DFT results

## orthorhombic PbSnSe₂ (Pmmn)
HSE06 hybrid DFT results
calculated band gap: 0.18 eV

## BaV2PdO8 (P-3)
DFT (PBEsol) results
bulk modulus: 40 GPa

## tetragonal LiNi₂P₂ (I4/mmm), +4.5% biaxial strain in (001), no Poisson relaxation
HSE06 hybrid DFT results
calculated band gap: 0.00 eV

## YCuSnSe2S (Cc)
GW (G0W0@r2SCAN) results
calculated band gap: 1.82 eV

## orthorhombic Zr₂CN (Pmma)
HISS+SOC results
calculated band gap: 0.00 eV

## GaN (P42/mnm), at 4 GPa
evGW@r2SCAN results
calculated band gap: 3.66 eV
experiment: GaN (P63mc) at ambient pressure: band gap = 3.5 eV (bulk)

## cubic BaSrInAsO₆ (F4̄3m)
DFT (PBEsol) results
volume: 12.7 Å³/atom

## cubic ZrRu₂Si (Fm3̄m), at 3 GPa
PET-MAD-S 1.6 (machine-learned potential) results
volume: 14.4 Å³/atom

## SnInBiSe (P3m1)
r2SCAN+rVV10 results
volume: 33.2 Å³/atom

## cubic NbVMo₂ (Fm3̄m)
OFR2 results
volume: 15.3 Å³/atom

## monoclinic B₄N₃P (Cm)
PET-MAD-S 1.6+D3(BJ) (machine-learned potential) results
elastic Debye temperature: 1485 K

## PrAuSi (P63mc)
HSEsol results
calculated band gap: 0.00 eV

## monoclinic K₂Lu₄TaNbO₁₂ (Cm)
DFT (PBEsol) results
transverse speed of sound in a polycrystal: 2.302 km/s
elastic Debye temperature: 325.4 K

## tetragonal PoAlGaO₄ (I4̄m2)
r2SCAN meta-GGA results
hole mass (harmonic mean over directions): 1.338 m_e

## tetragonal Ga₄PAs₃ (P4̄m2)
PET-OMAD-S (machine-learned potential) results
shear modulus (Hill average): 38.39 GPa
Young's modulus (Hill average): 96.71 GPa
elastic constant C11: 126.9 GPa
elastic constant C12: 24.86 GPa
elastic constant C13: 49.57 GPa
elastic constant C33: 101.6 GPa

## cubic Au₆BSn₂ (Fm3̄m)
AM05 results
volume: 17.8 Å³/atom

## CuAlS2 (P-4m2)
HSE06 hybrid DFT results
calculated band gap: 2.79 eV
experiment: CuAlS2 (I-42d): band gap = 3.6 eV (direct)

## trigonal Ba₂CaBi₂ (P3̄m1)
PET-OMAD-S (machine-learned potential) results
energy of formation: -0.87 eV/atom

## monoclinic CaSnBr₄ (C2/m)
r2SCAN+rVV10 results
mean electron mass: 0.57 m_e

## CdZn4S3Te2 (R3m)
HISS results
volume: 24.1 Å³/atom

## rhombohedral Ba₂AuO₂Br (R3̄m)
r2SCAN+D3(BJ)-ATM results
remark: without LO-TO splitting
top optical phonon: 589 cm-1

## tetragonal CCl₄ (tetrachloromethane) (I4̄2m)
HSE06+BSE results
binding energy of the lowest direct exciton: 3.071 eV
refractive index at 589 nm with excitons: 1.695

## tetragonal HfTiMoCu (P4mm), in the unit cell of HfTiMoPd
HSE06 hybrid DFT results
calculated band gap: 0.00 eV

## rhombohedral HgInPSe (R3m)
HSE06 hybrid DFT results
mean electron mass: 0.05 m_e